Computed values

According to MACE-MPA-0 (machine-learned potential), Pb2HfTiO6 (P4mm) has an elastic modulus C$_{11}$ of 240.1 GPa, an elastic modulus C$_{12}$ of 75.10 GPa, an elastic modulus C$_{13}$ of 80.38 GPa, an elastic modulus C$_{33}$ of 104.3 GPa and an elastic modulus C$_{44}$ of -126.4 GPa.
According to PBEsol, trigonal lanthanum scandate (#156) (remark: doubtful: the cell is unstable against strain in DFT) has an elastic modulus C$_{11}$ of 201.9 GPa, an elastic modulus C$_{12}$ of 157.3 GPa, an elastic modulus C$_{13}$ of 83.62 GPa, an elastic modulus C$_{33}$ of 142.3 GPa and an elastic modulus C$_{44}$ of 66.85 GPa.
According to MACE-MPA-0 (machine-learned potential), Pt4GeSi (P-6m2) has an elastic modulus C$_{11}$ of 189.9 GPa, an elastic modulus C$_{12}$ of 316.6 GPa, an elastic modulus C$_{13}$ of 169.8 GPa, an elastic modulus C$_{33}$ of 149.0 GPa and an elastic modulus C$_{44}$ of 29.23 GPa.
At the PET-OMat-S (machine-learned potential) level, rhombohedral NiPt$_{2}$RuSi$_{2}$ (#166) shows an elastic modulus C$_{11}$ of 143.1 GPa, an elastic modulus C$_{12}$ of 145.6 GPa, an elastic modulus C$_{13}$ of 145.7 GPa, an elastic modulus C$_{33}$ of 253.2 GPa and an elastic modulus C$_{44}$ of 82.99 GPa.
At the PBEsol level, cubic C$_{3}$Ge$_{5}$ (#215) shows an elastic modulus C$_{11}$ of 233.1 GPa and an elastic modulus C$_{12}$ of 88.63 GPa.
According to PET-MAD-S 1.6 (machine-learned potential), rhombohedral Cd$_{3}$Ga$_{3}$K$_{2}$ (#160) has an elastic modulus C$_{11}$ of 16.65 GPa, an elastic modulus C$_{12}$ of 25.74 GPa, an elastic modulus C$_{13}$ of 19.89 GPa, an elastic modulus C$_{33}$ of 68.76 GPa and an elastic modulus C$_{44}$ of -1.07 GPa.
At the SevenNet-l3i5+D3(BJ) (machine-learned potential) level, trigonal lanthanum lutetium oxide (#156) (remark: doubtful: the cell is unstable against strain in DFT) shows an elastic modulus C$_{11}$ of 201.7 GPa, an elastic modulus C$_{12}$ of 150.4 GPa, an elastic modulus C$_{13}$ of 84.68 GPa, an elastic modulus C$_{33}$ of 150.2 GPa and an elastic modulus C$_{44}$ of 64.18 GPa.
At the PBE+D3(BJ) level, tetragonal CO$_{2}$Pb$_{2}$ (#119) (remark: doubtful: the cell is unstable against strain in DFT) shows an elastic modulus C$_{11}$ of 147.8 GPa, an elastic modulus C$_{12}$ of 50.74 GPa, an elastic modulus C$_{13}$ of 40.53 GPa, an elastic modulus C$_{33}$ of 95.51 GPa and an elastic modulus C$_{44}$ of -381.3 GPa.
According to PET-MAD-S 1.6 (machine-learned potential), tetragonal MoNbRu$_{2}$ (#123) has an elastic modulus C$_{11}$ of 245.3 GPa, an elastic modulus C$_{12}$ of 246.1 GPa, an elastic modulus C$_{13}$ of 177.1 GPa, an elastic modulus C$_{33}$ of 311.0 GPa and an elastic modulus C$_{44}$ of 37.38 GPa.
According to PBE, bcc titanium (remark: doubtful: the cell is unstable against strain in DFT) has an elastic modulus C$_{11}$ of 93.19 GPa, an elastic modulus C$_{12}$ of 112.8 GPa and an elastic modulus C$_{44}$ of 39.89 GPa.
At the r2SCAN level, cubic GeLiPt$_{2}$ (#225) (remark: doubtful: the cell is unstable against strain in DFT) shows an elastic modulus C$_{11}$ of 98.96 GPa, an elastic modulus C$_{12}$ of 205.1 GPa and an elastic modulus C$_{44}$ of 74.23 GPa.
According to GFN1-xTB (tight binding), trigonal As$_{6}$Ga$_{5}$Sb (#157) has an elastic modulus C$_{11}$ of 64.13 GPa, an elastic modulus C$_{12}$ of 61.64 GPa, an elastic modulus C$_{13}$ of 48.19 GPa, an elastic modulus C$_{33}$ of 71.54 GPa and an elastic modulus C$_{44}$ of 18.83 GPa.